First-principles data

transition-state theory on r²SCAN+rVV10 gives bis(ethylcyclopentadienyl)ruthenium adsorbed on a full inhibitor layer of imidazole (bound by imidazole → C3H3N2* + ½ H2; 3.9 per nm²) on bare TiN(100) (1.78 nm² cell) (remark: not checked against measurements; with estimated vibrations) an Arrhenius E_a for molecular desorption at 250 °C of 0.78 eV, a log10 of the desorption prefactor of the molecularly adsorbed species in s⁻¹ at 250 °C of 18.2, a log10 of the molecular desorption rate constant in s⁻¹ at 150 °C of 8.9, a log10 of the molecular desorption rate constant in s⁻¹ at 250 °C of 10.7 and a log10 of the molecular desorption rate constant in s⁻¹ at 350 °C of 11.9.
transition-state theory on r²SCAN+rVV10 gives the reaction O-[C3H9Si]* + Al(iBu)3 → O-Al(iBu)2* + [C3H9Si]iBu (Al(iBu)3 = triisobutylaluminium) at a full inhibitor layer of (dimethylamino)trimethylsilane (bound by SiMe3(NMe2) + H* → SiC3H9* + C2H7N; 2.8 per nm²), less one molecule per cell, on a-SiO2 with a surface OH coverage of 4.1 per nm² (1.45 nm² cell, gas at 10 Pa) (remark: not checked against measurements; one patch of a glass that a learned potential made; the slab has a lower form; with estimated vibrations) a log10 A (s⁻¹), reaction from the adsorbed state, 250 °C of 13.1 and a log10 k_fwd (k_fwd in s⁻¹, adsorbed reactant) at 250 °C of -11.5.
transition-state theory on rev-vdW-DF2//r²SCAN+rVV10 gives tetrakis(dimethylamido)hafnium adsorbed on a full inhibitor layer of butanoic acid (bound by nPrCOOH + OH* → C4H7O2* + H2O; 5.0 per nm²), less one molecule per cell, on a-HfO2 with a surface OH coverage of 6.7 per nm² (1.19 nm² cell) (remark: not checked against measurements; one patch of a glass that a learned potential made; with estimated vibrations) a log10 of the molecular desorption rate constant in s⁻¹ at 150 °C of 11.9.
transition-state theory on r²SCAN+rVV10 gives (cyclopentadienyl)tris(dimethylamido)hafnium adsorbed on a full inhibitor layer of butyl(dimethylamino)dimethylsilane (bound by SiMe2(nBu)(NMe2) → SiC8H20N* + ½ H2; 1.9 per nm²), less one molecule per cell, on bare Ru(0001) (1.57 nm² cell, gas at 10 Pa) (remark: not checked against measurements; with estimated vibrations) a base-10 logarithm of the equilibrium fractional coverage of the intact adsorbate at 250 °C, without reactions of -0.2.
transition-state theory on rev-vdW-DF2//r²SCAN+rVV10 gives the reaction HfCp(NMe2)3 → Hf(C5H5)(NMe2)2* + NMe2* (HfCp(NMe2)3 = (cyclopentadienyl)tris(dimethylamido)hafnium) at a full inhibitor layer of isopropanol (bound by iPrOH → C3H7O* + ½ H2; 3.4 per nm²) on bare Cu(111) (1.48 nm² cell, gas at 10 Pa) (remark: not checked against measurements; the inhibitors move aside, over an unknown barrier; the product can fall back, so it assumes a further step that takes 1 s; with estimated vibrations) a lg(r_net / s⁻¹) per site, competing pathways excluded, T = 150 °C of -36.6, a lg(r_net / s⁻¹) per site, competing pathways excluded, T = 250 °C of -32.9 and a lg(r_net / s⁻¹) per site, competing pathways excluded, T = 350 °C of -30.4.
transition-state theory on r²SCAN+rVV10 predicts that the reaction [C4H9S]* + Ru(tmm)(CO)3 → [C4H9S]Ru(tmm)(CO)2* + CO (Ru(tmm)(CO)3 = tricarbonyl(trimethylenemethane)ruthenium) at a full inhibitor layer of butanethiol (bound by BuSH → C4H9S* + ½ H2; 6.1 per nm²) on clean (110) facet of W (1.48 nm² cell, gas at 10 Pa) (remark: not checked against measurements; from a constrained structure, not a true saddle; with estimated vibrations) has a log10 A (s⁻¹), reaction from the adsorbed state, 250 °C of 10.3 and a log10 k_fwd (k_fwd in s⁻¹, adsorbed reactant) at 250 °C of -68.2.